First-principles data

- diffusion of subsurface Cl toward the Al-terminated Al₃Ti(110) surface, 1.4 Cl atoms/nm², from its most stable site 2.15 to 5 Å deep to that on the surface: r2SCAN+rVV10 on rescaled rev-vdW-DF2 geometries (remark: not checked against measurements; metastable, as a structure with a displaced host atom lies over 1 eV lower; the saddle leads to a state with a displaced host atom; not the effective barrier, as the route passes a lower minimum that would trap the atom) ETS − EIS without zero-point energy 0.05 eV
- B in-diffusion at the N-terminated ε-TaN(101̄1) surface, 1.2 B atoms/nm², from its most stable site on the surface to that up to 2.15 Å deep: BEEF-vdW on rescaled rev-vdW-DF2 geometries (remark: not checked against measurements; a lower route may have been missed; the saddle leads to a state with a displaced host atom; not the effective barrier, as the route passes a lower minimum that would trap the atom) ETS − EIS without zero-point energy 2.35 eV